* damiaoite (PtIn₂), Sn atom occupying a Pt lattice site, 6.25% Sn: optB88-vdW (remark: doubtful) DOS within ~0.4 eV of EF 0.396 states/eV per atom
* Y2NiN2 in I4/mmm: hybrid DFT (HSE06) DOS within ~0.2 eV of EF 0.031 states/eV per atom
* MgZn₅SeTe₅ in P3m1, Au atom occupying a Mg lattice site, 1 in 4: r²SCAN+D3(BJ) (remark: doubtful) net spin magnetisation per cell 0.333 μ_B, maximum local spin moment 0.066 μ_B
* CoPd3Ni3 in R3m: MACE-MPA-0 (machine-learned potential) (remark: without LO-TO splitting) highest Γ-point phonon frequency 258 cm^-1
* Pt₂PdSn₆(101̄0) surface in P3̄m1, 3.9 Å film: hybrid DFT (HSE06) (remark: doubtful: it includes the strain energy of another functional's geometry) surface energy σ 0.86 J m-2
* ScIrGa₂(0 0 1) surface in P2₁/m, 9.6 Å film: r²SCAN+SOC surface energy σ 1.25 J m-2
* Ga₇HgP₄As₄ in P1, close pair: DFT (LDA) (remark: doubtful: it includes the strain energy of another functional's geometry) pairwise interaction energy ΔE_int (positive = repulsive) -0.142 eV
* Cs₂TlVSe₄ in I4̄2m: DFT (r2SCAN) ΔEf -1.08 eV per atom